Simulation summary

Y3Cu4Si4 [Immm, orthorhombic], r2SCAN structure, axes a < b < c / r2SCAN meta-GGA / ballistic conductance per unit area across the (001) plane 0.180 ×10¹⁵ S/m² / ballistic conductance per unit area across the (100) plane 0.298 ×10¹⁵ S/m² / ballistic conductance per unit area across the (010) plane 0.228 ×10¹⁵ S/m² / ballistic conductance per unit area across the (110) plane 0.299 ×10¹⁵ S/m² / ballistic conductance per unit area across the (101) plane 0.292 ×10¹⁵ S/m² / ballistic conductance per unit area across the (011) plane 0.231 ×10¹⁵ S/m²
NbRh [P4/mmm, tetragonal], r2SCAN structure / r2SCAN meta-GGA (remark: the lattice has imaginary phonons at 295 K in one or more functionals) / ballistic conductance per unit area across the (001) plane 1.17 ×10¹⁵ S/m² / ballistic conductance per unit area across the (100) plane 1.18 ×10¹⁵ S/m² / ballistic conductance per unit area across the (110) plane 1.28 ×10¹⁵ S/m² / ballistic conductance per unit area across the (101) plane 1.31 ×10¹⁵ S/m² / ballistic conductance per unit area across the (111) plane 1.33 ×10¹⁵ S/m²
Lu3Os [Pnma, orthorhombic], r2SCAN structure, axes c < a < b / LAK / ballistic conductance per unit area across the (111) plane 0.212 ×10¹⁵ S/m²
V2P [Pnma, orthorhombic], r2SCAN structure, axes b < a < c / r2SCAN meta-GGA / ballistic conductance per unit area across the (111) plane 0.597 ×10¹⁵ S/m²
hexagonal RhB / LAK (remark: not checked against measurements) / ballistic conductance per unit area across the (0001) plane 0.479 ×10¹⁵ S/m² / ballistic conductance per unit area across the (10-10) plane 0.341 ×10¹⁵ S/m² / ballistic conductance per unit area across the (11-20) plane 0.348 ×10¹⁵ S/m² / ballistic conductance per unit area across the (10-11) plane 0.409 ×10¹⁵ S/m² / orientation-averaged ballistic conductance per unit area 0.402 ×10¹⁵ S/m²
La3Sn7 [Cmmm], r2SCAN structure, axes a < c < b / HSE06 hybrid DFT / ballistic conductance per unit area across the (111) plane 0.320 ×10¹⁵ S/m²
fcc La, r2SCAN structure / r2SCAN with spin–orbit coupling (remark: the structure isn't fully relaxed; the lattice has imaginary phonons at 295 K in one or more functionals) / ballistic conductance per unit area across the (001) plane 0.920 ×10¹⁵ S/m² / ballistic conductance per unit area across the (110) plane 0.905 ×10¹⁵ S/m² / ballistic conductance per unit area across the (111) plane 0.924 ×10¹⁵ S/m²
LaAl [Cmcm], r2SCAN structure, axes c < b < a / DFT (PBEsol) / ballistic conductance per unit area across the (001) plane 0.267 ×10¹⁵ S/m² / ballistic conductance per unit area across the (100) plane 0.163 ×10¹⁵ S/m² / ballistic conductance per unit area across the (010) plane 0.216 ×10¹⁵ S/m² / ballistic conductance per unit area across the (110) plane 0.201 ×10¹⁵ S/m² / ballistic conductance per unit area across the (101) plane 0.255 ×10¹⁵ S/m² / ballistic conductance per unit area across the (011) plane 0.256 ×10¹⁵ S/m²
rock-salt TiC [Fm-3m, cubic] / r2SCAN with spin–orbit coupling (remark: not checked against measurements) / ballistic conductance per unit area across the (001) plane 0.302 ×10¹⁵ S/m² / ballistic conductance per unit area across the (110) plane 0.319 ×10¹⁵ S/m² / ballistic conductance per unit area across the (111) plane 0.332 ×10¹⁵ S/m² / orientation-averaged ballistic conductance per unit area 0.321 ×10¹⁵ S/m²
TiRuSi [Pnma, orthorhombic], r2SCAN structure, axes b < a < c / LAK / ballistic conductance per unit area across the (001) plane 0.114 ×10¹⁵ S/m² / ballistic conductance per unit area across the (100) plane 0.0864 ×10¹⁵ S/m² / ballistic conductance per unit area across the (010) plane 0.109 ×10¹⁵ S/m² / ballistic conductance per unit area across the (110) plane 0.102 ×10¹⁵ S/m² / ballistic conductance per unit area across the (101) plane 0.102 ×10¹⁵ S/m² / ballistic conductance per unit area across the (011) plane 0.116 ×10¹⁵ S/m²
L12 TiRh3 / TASK (remark: not checked against measurements) / ballistic conductance per unit area across the (001) plane 1.08 ×10¹⁵ S/m² / ballistic conductance per unit area across the (110) plane 1.07 ×10¹⁵ S/m² / ballistic conductance per unit area across the (111) plane 1.10 ×10¹⁵ S/m² / orientation-averaged ballistic conductance per unit area 1.08 ×10¹⁵ S/m²
rock-salt YBi [Fm-3m, cubic], r2SCAN structure / r2SCAN with spin–orbit coupling (remark: without dispersion, so weakly bound layers or chains may lie too far apart) / ballistic conductance per unit area across the (001) plane 0.121 ×10¹⁵ S/m² / ballistic conductance per unit area across the (110) plane 0.124 ×10¹⁵ S/m² / ballistic conductance per unit area across the (111) plane 0.127 ×10¹⁵ S/m²
epsilon1-Cu3Ge [Pmmn], r2SCAN structure, axes a < c < b / r2SCAN with spin–orbit coupling / ballistic conductance per unit area across the (111) plane 0.792 ×10¹⁵ S/m²
michenerite (BiPdTe), r2SCAN structure / HSE06 hybrid DFT (remark: without dispersion, so weakly bound layers or chains may lie too far apart) / ballistic conductance per unit area across the (001) plane 0.355 ×10¹⁵ S/m² / ballistic conductance per unit area across the (110) plane 0.331 ×10¹⁵ S/m² / ballistic conductance per unit area across the (111) plane 0.335 ×10¹⁵ S/m²
KNi2In9 [P6/mmm, hexagonal], r2SCAN structure / DFT (PBEsol) / ballistic conductance per unit area across the (0001) plane 0.382 ×10¹⁵ S/m² / ballistic conductance per unit area across the (10-10) plane 0.298 ×10¹⁵ S/m² / ballistic conductance per unit area across the (11-20) plane 0.296 ×10¹⁵ S/m² / ballistic conductance per unit area across the (10-11) plane 0.378 ×10¹⁵ S/m²
Mg3Au [P-3c1], r2SCAN structure / LAK / ballistic conductance per unit area across the (0001) plane 0.406 ×10¹⁵ S/m² / ballistic conductance per unit area across the (10-10) plane 0.467 ×10¹⁵ S/m² / ballistic conductance per unit area across the (11-20) plane 0.480 ×10¹⁵ S/m² / ballistic conductance per unit area across the (10-11) plane 0.460 ×10¹⁵ S/m²
orthorhombic ScRuSi, r2SCAN structure, axes b < a < c / LAK / ballistic conductance per unit area across the (001) plane 0.544 ×10¹⁵ S/m² / ballistic conductance per unit area across the (100) plane 0.392 ×10¹⁵ S/m² / ballistic conductance per unit area across the (010) plane 0.654 ×10¹⁵ S/m² / ballistic conductance per unit area across the (110) plane 0.592 ×10¹⁵ S/m² / ballistic conductance per unit area across the (101) plane 0.483 ×10¹⁵ S/m² / ballistic conductance per unit area across the (011) plane 0.648 ×10¹⁵ S/m²
La2Ru3Ge5 [Ibam, orthorhombic], r2SCAN structure, axes c < a < b / r2SCAN with spin–orbit coupling / ballistic conductance per unit area across the (111) plane 0.106 ×10¹⁵ S/m²
Y2Ni2Ga [Immm, orthorhombic], r2SCAN structure, axes a < b < c / LAK / ballistic conductance per unit area across the (111) plane 0.542 ×10¹⁵ S/m²
Li2AuGa [F-43m, cubic] / LAK (remark: not checked against measurements) / ballistic conductance per unit area across the (001) plane 0.852 ×10¹⁵ S/m² / ballistic conductance per unit area across the (110) plane 0.828 ×10¹⁵ S/m² / ballistic conductance per unit area across the (111) plane 0.843 ×10¹⁵ S/m² / orientation-averaged ballistic conductance per unit area 0.840 ×10¹⁵ S/m²
YOsB2 [Pnma], r2SCAN structure, axes b < a < c / HSE06 hybrid DFT / ballistic conductance per unit area across the (001) plane 0.157 ×10¹⁵ S/m² / ballistic conductance per unit area across the (100) plane 0.195 ×10¹⁵ S/m² / ballistic conductance per unit area across the (010) plane 0.161 ×10¹⁵ S/m² / ballistic conductance per unit area across the (110) plane 0.179 ×10¹⁵ S/m² / ballistic conductance per unit area across the (101) plane 0.167 ×10¹⁵ S/m² / ballistic conductance per unit area across the (011) plane 0.162 ×10¹⁵ S/m²
HfCuSi [Pnma, orthorhombic], r2SCAN structure, axes b < a < c / LAK / ballistic conductance per unit area across the (001) plane 0.342 ×10¹⁵ S/m² / ballistic conductance per unit area across the (100) plane 0.480 ×10¹⁵ S/m² / ballistic conductance per unit area across the (010) plane 0.375 ×10¹⁵ S/m² / ballistic conductance per unit area across the (110) plane 0.399 ×10¹⁵ S/m² / ballistic conductance per unit area across the (101) plane 0.446 ×10¹⁵ S/m² / ballistic conductance per unit area across the (011) plane 0.372 ×10¹⁵ S/m²
V-phase Sc2AlSi2, r2SCAN structure / r2SCAN meta-GGA / ballistic conductance per unit area across the (001) plane 0.361 ×10¹⁵ S/m² / ballistic conductance per unit area across the (100) plane 0.342 ×10¹⁵ S/m² / ballistic conductance per unit area across the (110) plane 0.319 ×10¹⁵ S/m² / ballistic conductance per unit area across the (101) plane 0.347 ×10¹⁵ S/m² / ballistic conductance per unit area across the (111) plane 0.343 ×10¹⁵ S/m²
InTe [Fm-3m, cubic], r2SCAN structure / r2SCAN meta-GGA (remark: without dispersion, so weakly bound layers or chains may lie too far apart) / ballistic conductance per unit area across the (001) plane 0.556 ×10¹⁵ S/m² / ballistic conductance per unit area across the (110) plane 0.625 ×10¹⁵ S/m² / ballistic conductance per unit area across the (111) plane 0.646 ×10¹⁵ S/m²
MoP2 [Cmc21], r2SCAN structure, axes a < c < b / HSE06 hybrid DFT / ballistic conductance per unit area across the (111) plane 0.118 ×10¹⁵ S/m²
SrAl2 [Imma, orthorhombic], r2SCAN structure, axes a < c < b / r2SCAN with spin–orbit coupling / ballistic conductance per unit area across the (001) plane 0.119 ×10¹⁵ S/m² / ballistic conductance per unit area across the (100) plane 0.179 ×10¹⁵ S/m² / ballistic conductance per unit area across the (010) plane 0.0997 ×10¹⁵ S/m² / ballistic conductance per unit area across the (110) plane 0.165 ×10¹⁵ S/m² / ballistic conductance per unit area across the (101) plane 0.169 ×10¹⁵ S/m² / ballistic conductance per unit area across the (011) plane 0.115 ×10¹⁵ S/m²
SrSn [Cmcm, orthorhombic], r2SCAN structure, axes c < a < b / LAK / ballistic conductance per unit area across the (001) plane 0.214 ×10¹⁵ S/m² / ballistic conductance per unit area across the (100) plane 0.159 ×10¹⁵ S/m² / ballistic conductance per unit area across the (010) plane 0.106 ×10¹⁵ S/m² / ballistic conductance per unit area across the (110) plane 0.159 ×10¹⁵ S/m² / ballistic conductance per unit area across the (101) plane 0.197 ×10¹⁵ S/m² / ballistic conductance per unit area across the (011) plane 0.204 ×10¹⁵ S/m²
Mo5SiB2 (T2), r2SCAN structure / HSE06 hybrid DFT / ballistic conductance per unit area across the (001) plane 0.781 ×10¹⁵ S/m² / ballistic conductance per unit area across the (100) plane 0.653 ×10¹⁵ S/m² / ballistic conductance per unit area across the (110) plane 0.661 ×10¹⁵ S/m² / ballistic conductance per unit area across the (101) plane 0.716 ×10¹⁵ S/m² / ballistic conductance per unit area across the (111) plane 0.699 ×10¹⁵ S/m²
PdBi [P63/mmc, hexagonal] / TASK (remark: not checked against measurements) / ballistic conductance per unit area across the (0001) plane 0.693 ×10¹⁵ S/m² / ballistic conductance per unit area across the (10-10) plane 0.739 ×10¹⁵ S/m² / ballistic conductance per unit area across the (11-20) plane 0.765 ×10¹⁵ S/m² / ballistic conductance per unit area across the (10-11) plane 0.717 ×10¹⁵ S/m² / orientation-averaged ballistic conductance per unit area 0.716 ×10¹⁵ S/m²
LaMg2Pd [Cmcm], r2SCAN structure, axes a < c < b / LAK / ballistic conductance per unit area across the (111) plane 0.399 ×10¹⁵ S/m²
Ti6Ge5 [Ibam, orthorhombic], r2SCAN structure, axes c < a < b / DFT (PBEsol) / ballistic conductance per unit area across the (001) plane 0.461 ×10¹⁵ S/m² / ballistic conductance per unit area across the (100) plane 0.307 ×10¹⁵ S/m² / ballistic conductance per unit area across the (010) plane 0.209 ×10¹⁵ S/m² / ballistic conductance per unit area across the (110) plane 0.295 ×10¹⁵ S/m² / ballistic conductance per unit area across the (101) plane 0.427 ×10¹⁵ S/m² / ballistic conductance per unit area across the (011) plane 0.449 ×10¹⁵ S/m²
Li2PdIn [F-43m, cubic], r2SCAN structure / r2SCAN meta-GGA / ballistic conductance per unit area across the (001) plane 0.850 ×10¹⁵ S/m² / ballistic conductance per unit area across the (110) plane 0.810 ×10¹⁵ S/m² / ballistic conductance per unit area across the (111) plane 0.832 ×10¹⁵ S/m²